DFT results

| Crystal | System | Theory | Remark | Result |
|---|---|---|---|---|
| InGaZnO4 (R3m) with Hf on 11.1% of the In sites (1.4×10²¹ cm⁻³) | crystal with Ga and Zn in separate layers, periodic array of neutral dopants, at the undoped r2SCAN lattice, site symmetry m, no spin-orbit coupling | HSE06 on r2SCAN geometries | not checked against measurements; another form is close in energy, and other methods may prefer it | shift of the valence band maximum on doping, referenced to the host atomic cores 0.005 eV; spectral weight retained by the valence band edge 99 %; VBM weight on Hf 0.1 %; change in CBM energy due to doping, with the host atom cores as reference -0.084 eV; retained spectral weight at the conduction band minimum (CBM) 99 %; Hf contribution to the conduction band minimum 1.2 % |
| In-site-doped In2O3 (Ia-3) with [Lu]/([Lu] + [In]) = 3.12% (9.5×10²⁰ cm⁻³) | neutral dopants periodically arranged on sites of symmetry 2 with 6-fold oxygen coordination, undoped lattice constants from r2SCAN, SOC omitted | LAK on r2SCAN geometries | not checked against measurements; another form is close in energy, and other methods may prefer it | shift of the valence band maximum on doping, referenced to the host atomic cores -0.011 eV; spectral weight retained by the valence band edge 97 %; VBM weight on Lu 0.1 %; change in CBM energy due to doping, with the host atom cores as reference 0.080 eV; retained spectral weight at the conduction band minimum (CBM) 98 %; Lu contribution to the conduction band minimum 1.0 % |
| InGaZnO4 (R3m) with Ge on 11.1% of the In sites (1.4×10²¹ cm⁻³) | crystal with Ga and Zn in separate layers, periodic array of neutral dopants, at the undoped r2SCAN lattice, no spin-orbit coupling | LAK on r2SCAN geometries | not checked against measurements | shift of the valence band maximum on doping, referenced to the host atomic cores 0.015 eV; spectral weight retained by the valence band edge 98 %; VBM weight on Ge 0.0 %; change in CBM energy due to doping, with the host atom cores as reference -0.161 eV; retained spectral weight at the conduction band minimum (CBM) 97 %; Ge contribution to the conduction band minimum 3.9 % |
| InGaZnO4 (R3m) with [Al_Ga] = 4.9×10²⁰ cm⁻³ (4% of all Ga sites) | crystal with separate Ga and Zn layers, neutral dopants in a periodic supercell, undoped r2SCAN lattice parameters, without SOC | r2SCAN | not checked against measurements | shift of the valence band maximum on doping, referenced to the host atomic cores -0.004 eV; spectral weight retained by the valence band edge 100 %; VBM weight on Al 0.0 %; change in CBM energy due to doping, with the host atom cores as reference 0.017 eV; retained spectral weight at the conduction band minimum (CBM) 100 %; Al contribution to the conduction band minimum 0.3 % |
| Ge (Fd-3m) with Sn on 0.781% of the Ge sites (3.4×10²⁰ cm⁻³) | periodic array of neutral dopants, at the undoped r2SCAN lattice, no spin-orbit coupling, conduction band edge taken at L | LAK on r2SCAN geometries | not checked against measurements | shift of the valence band maximum on doping, referenced to the host atomic cores 0.012 eV; spectral weight retained by the valence band edge 99 %; VBM weight on Sn 1.4 %; change in CBM energy due to doping, with the host atom cores as reference 0.008 eV; retained spectral weight at the conduction band minimum (CBM) 99 %; Sn contribution to the conduction band minimum 0.3 % |
| In-site-doped In2O3 (Ia-3) with [Sb]/([Sb] + [In]) = 3.12% (9.5×10²⁰ cm⁻³) | neutral dopants periodically arranged on sites of symmetry -3 with 6-fold oxygen coordination, undoped lattice constants from r2SCAN, SOC omitted | TASK on r2SCAN geometries | not checked against measurements; another form is close in energy, and other methods may prefer it; its carriers just fill a band of the ordered array, and might be free in a random alloy | shift of the valence band maximum on doping, referenced to the host atomic cores -0.059 eV; spectral weight retained by the valence band edge 94 %; VBM weight on Sb 0.1 %; change in CBM energy due to doping, with the host atom cores as reference -0.299 eV; retained spectral weight at the conduction band minimum (CBM) 92 %; Sb contribution to the conduction band minimum 6.7 % |
| SiGe (F-43m) with Bi on 3.7% of the Ge sites (8.7×10²⁰ cm⁻³) | ordered alloy, periodic array of neutral dopants, at the undoped r2SCAN lattice, no spin-orbit coupling | TASK on r2SCAN geometries | not checked against measurements | shift of the valence band maximum on doping, referenced to the host atomic cores -0.028 eV; spectral weight retained by the valence band edge 99 %; VBM weight on Bi 3.4 %; change in CBM energy due to doping, with the host atom cores as reference -0.122 eV; retained spectral weight at the conduction band minimum (CBM) 91 %; Bi contribution to the conduction band minimum 6.3 % |
| heavily strontium-doped ZnO (P63mc, 2.78% of the zinc replaced, 1.2×10²¹ dopant atoms/cm³) | periodic charge-neutral doping, pristine r2SCAN lattice constants, SOC not included | r2SCAN | not checked against measurements | shift of the valence band maximum on doping, referenced to the host atomic cores 0.015 eV; spectral weight retained by the valence band edge 93 %; VBM weight on Sr 0.2 %; change in CBM energy due to doping, with the host atom cores as reference 0.090 eV; retained spectral weight at the conduction band minimum (CBM) 94 %; Sr contribution to the conduction band minimum 0.7 % |
| 4H-SiC (P63mc) with In on 2.78% of the C sites (1.3×10²¹ cm⁻³) | periodic array of neutral dopants, site beside 4 Si (hexagonal), at the undoped r2SCAN lattice, site symmetry 3m, no spin-orbit coupling | LAK on r2SCAN geometries | not checked against measurements; another form is close in energy, and other methods may prefer it | shift of the valence band maximum on doping, referenced to the host atomic cores -0.178 eV; spectral weight retained by the valence band edge 80 %; VBM weight on In 0.7 %; difference in valence band edge energy between spin channels (minority minus majority) 0.014 eV; change in CBM energy due to doping, with the host atom cores as reference -0.045 eV; retained spectral weight at the conduction band minimum (CBM) 86 % |
| Hf-substituted InGaZnO4 (R3m, 25% of the Ga sublattice, 3.1×10²¹ cm⁻³) | crystal with separate Ga and Zn layers, neutral dopants in a periodic supercell, undoped r2SCAN lattice parameters, without SOC | r2SCAN | not checked against measurements | shift of the valence band maximum on doping, referenced to the host atomic cores -0.145 eV; spectral weight retained by the valence band edge 95 %; VBM weight on Hf 0.8 %; change in CBM energy due to doping, with the host atom cores as reference 0.033 eV; retained spectral weight at the conduction band minimum (CBM) 95 %; Hf contribution to the conduction band minimum 2.4 % |
| InGaZnO4 (R3m) with Al on 11.1% of the Ga sites (1.4×10²¹ cm⁻³) | crystal with Ga and Zn in separate layers, periodic array of neutral dopants, at the undoped r2SCAN lattice, no spin-orbit coupling | HSE06 on r2SCAN geometries | not checked against measurements | shift of the valence band maximum on doping, referenced to the host atomic cores 0.000 eV; spectral weight retained by the valence band edge 99 %; VBM weight on Al 0.1 %; change in CBM energy due to doping, with the host atom cores as reference 0.048 eV; retained spectral weight at the conduction band minimum (CBM) 100 %; Al contribution to the conduction band minimum 1.0 % |
| bulk Ge (Fd-3m) containing Si_Ge defects at a site fraction of 1.56% (6.8×10²⁰ cm⁻³) | neutral dopants arranged periodically, fixed undoped r2SCAN cell, without spin-orbit interaction, Ec evaluated at L | TASK on r2SCAN geometries | not checked against measurements | shift of the valence band maximum on doping, referenced to the host atomic cores -0.010 eV; spectral weight retained by the valence band edge 100 %; VBM weight on Si 0.9 %; change in CBM energy due to doping, with the host atom cores as reference 0.003 eV; retained spectral weight at the conduction band minimum (CBM) 99 %; Si contribution to the conduction band minimum 1.4 % |
| SiGe (F-43m) with In on 6.25% of the Si sites (1.5×10²¹ cm⁻³) | ordered alloy, periodic array of neutral dopants, at the undoped r2SCAN lattice, no spin-orbit coupling | TASK on r2SCAN geometries | not checked against measurements | shift of the valence band maximum on doping, referenced to the host atomic cores 0.285 eV; spectral weight retained by the valence band edge 87 %; VBM weight on In 7.4 %; change in CBM energy due to doping, with the host atom cores as reference 0.106 eV; retained spectral weight at the conduction band minimum (CBM) 96 %; In contribution to the conduction band minimum 2.4 % |
| N-substituted Si3Ge (P-4m2, 2.08% of Si atoms replaced, dopant density 7.5×10²⁰ cm⁻³) | ordered alloy, periodic array of neutral dopants, site beside 4 Si, at the undoped r2SCAN lattice, site symmetry m, no spin-orbit coupling | HSE06 on r2SCAN geometries | not checked against measurements | shift of the valence band maximum on doping, referenced to the host atomic cores -0.035 eV; spectral weight retained by the valence band edge 88 %; VBM weight on N 1.9 %; difference in valence band edge energy between spin channels (minority minus majority) -0.032 eV; change in CBM energy due to doping, with the host atom cores as reference 0.023 eV; retained spectral weight at the conduction band minimum (CBM) 96 % |
| P42/mnm phase of SnO2 containing 1.1×10²¹ antimony atoms per cm³ in place of 4.17% of its tin atoms | periodic charge-neutral doping, pristine r2SCAN lattice constants, SOC not included | TASK on r2SCAN geometries | not checked against measurements | shift of the valence band maximum on doping, referenced to the host atomic cores -0.045 eV; spectral weight retained by the valence band edge 99 %; VBM weight on Sb 0.0 %; change in CBM energy due to doping, with the host atom cores as reference -0.216 eV; retained spectral weight at the conduction band minimum (CBM) 97 %; Sb contribution to the conduction band minimum 6.2 % |
| heavily boron-doped 3C-SiC (F-43m, doping concentration 1.5×10²¹ cm⁻³, 3.12% Si-site substitution) | periodic charge-neutral doping, pristine r2SCAN lattice constants, SOC not included | HSE06 on r2SCAN geometries | not checked against measurements | shift of the valence band maximum on doping, referenced to the host atomic cores 0.194 eV; spectral weight retained by the valence band edge 98 %; VBM weight on B 1.5 %; change in CBM energy due to doping, with the host atom cores as reference 0.136 eV; retained spectral weight at the conduction band minimum (CBM) 100 %; B contribution to the conduction band minimum 0.4 % |
| As-substituted Si3Ge (P-4m2, 1.56% of Ge atoms replaced, dopant density 1.9×10²⁰ cm⁻³) | chemically ordered alloy, periodic neutral impurities, r2SCAN lattice of the undoped host, spin-orbit coupling neglected | r2SCAN | not checked against measurements | shift of the valence band maximum on doping, referenced to the host atomic cores -0.011 eV; spectral weight retained by the valence band edge 99 %; VBM weight on As 0.3 %; change in CBM energy due to doping, with the host atom cores as reference -0.042 eV; retained spectral weight at the conduction band minimum (CBM) 97 %; As contribution to the conduction band minimum 2.1 % |
| 2H-MoS2 (P63/mmc) with Ta on 2% of the Mo sites (3.7×10²⁰ cm⁻³) | bulk layered crystal, periodic array of neutral dopants, at the undoped r2SCAN+rVV10 lattice, no spin-orbit coupling | LAK on r2SCAN+rVV10 geometries | not checked against measurements | shift of the valence band maximum on doping, referenced to the host atomic cores 0.045 eV; spectral weight retained by the valence band edge 97 %; VBM weight on Ta 1.5 %; change in CBM energy due to doping, with the host atom cores as reference 0.018 eV; retained spectral weight at the conduction band minimum (CBM) 98 %; Ta contribution to the conduction band minimum 0.2 % |
| B-substituted SiGe (F-43m, Ge-site dopant fraction 6.25%, dopant concentration 1.5×10²¹ cm⁻³) | chemically ordered alloy, periodic neutral impurities, r2SCAN lattice of the undoped host, spin-orbit coupling neglected | HSE06 on r2SCAN geometries | not checked against measurements | shift of the valence band maximum on doping, referenced to the host atomic cores 0.150 eV; spectral weight retained by the valence band edge 98 %; VBM weight on B 3.2 %; change in CBM energy due to doping, with the host atom cores as reference 0.083 eV; retained spectral weight at the conduction band minimum (CBM) 97 %; B contribution to the conduction band minimum 0.7 % |
| P-substituted SiGe (F-43m, Ge-site dopant fraction 6.25%, dopant concentration 1.5×10²¹ cm⁻³) | chemically ordered alloy, periodic neutral impurities, r2SCAN lattice of the undoped host, spin-orbit coupling neglected | HSE06 on r2SCAN geometries | not checked against measurements | shift of the valence band maximum on doping, referenced to the host atomic cores -0.113 eV; spectral weight retained by the valence band edge 97 %; VBM weight on P 2.3 %; change in CBM energy due to doping, with the host atom cores as reference -0.138 eV; retained spectral weight at the conduction band minimum (CBM) 97 %; P contribution to the conduction band minimum 5.6 % |
| 3C-SiC:As (F-43m, 0.926% of C sites, [As] = 4.5×10²⁰ cm⁻³) | periodic charge-neutral doping, pristine r2SCAN lattice constants, SOC not included | TASK on r2SCAN geometries | not checked against measurements | shift of the valence band maximum on doping, referenced to the host atomic cores 0.008 eV; spectral weight retained by the valence band edge 97 %; VBM weight on As 2.0 %; change in CBM energy due to doping, with the host atom cores as reference -0.052 eV; retained spectral weight at the conduction band minimum (CBM) 99 %; As contribution to the conduction band minimum 0.9 % |
| bulk Si (Fd-3m) containing Al_Si defects at a site fraction of 0.781% (3.9×10²⁰ cm⁻³) | periodic charge-neutral doping, pristine r2SCAN lattice constants, SOC not included | LAK on r2SCAN geometries | not checked against measurements | shift of the valence band maximum on doping, referenced to the host atomic cores 0.089 eV; spectral weight retained by the valence band edge 91 %; VBM weight on Al 2.8 %; change in CBM energy due to doping, with the host atom cores as reference 0.028 eV; retained spectral weight at the conduction band minimum (CBM) 99 %; Al contribution to the conduction band minimum 0.4 % |
| β-Ga2O3:Si (C2/m, [Si] = 6.3×10²⁰ cm⁻³, on 1.67% of Ga sites) | neutral dopants periodically arranged on sites with 4-fold oxygen coordination, undoped lattice constants from r2SCAN, SOC omitted | TASK on r2SCAN geometries | not checked against measurements | shift of the valence band maximum on doping, referenced to the host atomic cores -0.017 eV; spectral weight retained by the valence band edge 97 %; VBM weight on Si 0.0 %; change in CBM energy due to doping, with the host atom cores as reference -0.038 eV; retained spectral weight at the conduction band minimum (CBM) 100 %; Si contribution to the conduction band minimum 0.3 % |
| heavily scandium-doped β-Ga2O3 (C2/m) with dopants occupying 4.17% of the gallium sites (1.6×10²¹ atoms/cm³) | ordered neutral dopants, site CN = 6 (O neighbors), undoped-host lattice (r2SCAN), site sym. m, w/o SOC | LAK on r2SCAN geometries | not checked against measurements | shift of the valence band maximum on doping, referenced to the host atomic cores -0.018 eV; spectral weight retained by the valence band edge 99 %; VBM weight on Sc 0.1 %; change in CBM energy due to doping, with the host atom cores as reference 0.140 eV; retained spectral weight at the conduction band minimum (CBM) 96 %; Sc contribution to the conduction band minimum 0.7 % |